formula, space group, system, theory, remark, result
Cs₃CdBr₅, I4/mcm, "Ga on the Cd site (Ga_Cd), site fraction 1/4", HISS, -, calculated widest gap near the Fermi level 2.622 eV; calculated gap between filled and empty levels 1.380 eV; net spin moment of the cell 1 μB; largest spin moment on one atom 0.331 μB
Cu7GaAl4, P-1, "(001) surface, 12.6 Å film", DFT-r2SCAN, -, density of states within about 0.2 eV of the Fermi level 0.295 states/eV per atom
Mg₂Pd₄Pt₂B, I4/mmm, -, PET-OMat-S (machine-learned potential), -, shear modulus (Hill average) 57.35 GPa; Young's modulus (Hill average) 152.8 GPa; highest zone-centre vibration of the computed cell 652.3 cm⁻¹; energy of mixing from Mg2Pt6B and Mg2Pd6B in the Fm-3m structure -17.01 meV/atom; Poisson's ratio (Hill average) 0.332; longitudinal speed of sound in a polycrystal 4.589 km/s
Ni₃Si, I4/mmm, "(100) face, 7.0 Å thick film", r2SCAN+rVV10, -, density of states within about 0.2 eV of the Fermi level 1.028 states/eV per atom
Ca3VN3, Cmcm, "Sn substituting for V, 1 in 4", HISS, doubtful, calculated widest gap near the Fermi level 1.235 eV
Co₃ZnC, R3̄m, "In on the Zn site (In_Zn), site fraction 1/7", MACE-MPA-0 (machine-learned potential), -, substitution energy 0.23 eV
MnFe₂Ga, Immm, "(010) face, 8.0 Å thick film", DFT (LDA), -, work function 4.84 eV
Pb₅SnS₂Te₄, Pm, "Bi on the Pb site (Bi_Pb) (site 3 of 5), site fraction 1/10", DFT-HSE06, doubtful: it includes the strain energy of another functional's geometry, substitution energy 1.25 eV